{"formula": "BNT", "sg": "P4mm", "case": "Si atom occupying a Bi lattice site (SiBi), substitution level 1/4", "xc": "DFT-HSE06", "calculated largest gap near EF [eV]": 3.683, "calculated occupied-unoccupied gap [eV]": 0.000, "M_tot per cell [μB]": 1, "maximum site-projected spin moment [μB]": 0.131, "observed": "undoped Na0.5Bi0.5TiO3 (alloy, R3c): optical gap = 3.03 eV (ceramic, direct-gap Tauc extrapolation, UV-visible Tauc plot)"}
{"formula": "TiAl2", "sg": "I41/amd", "case": "Zn substituting for Ti, 1 in 8", "xc": "DFT-PBEsol", "substitutional energy [eV]": 1.6}
{"formula": "TiCrIr6", "sg": "P4/mmm", "case": "Pt atom occupying an Ir lattice site (PtIr) (site 2 of 2), substitution level 1/24", "xc": "DFT-PBEsol", "N(E) within ~0.4 eV of EF [states/eV per atom]": 0.725, "spin polarisation near the Fermi level [%]": 25.25, "M_tot per cell [μB]": 2.596, "maximum site-projected spin moment [μB]": 1.049}
{"formula": "SbSe", "sg": "P-3m1", "case": "S atom occupying a Se lattice site (SSe) (site 3 of 3), substitution level 1/24", "xc": "mBEEF", "remark": "doubtful: it includes the strain energy of another functional's geometry", "substitutional energy [eV]": 0.0}